crystal; symmetry; case; method; theoretical E_gap [eV]
Ba3SrGe2S8; Pm; on the lattice of Ba3SrGe2Se8; B3LYP; 3.79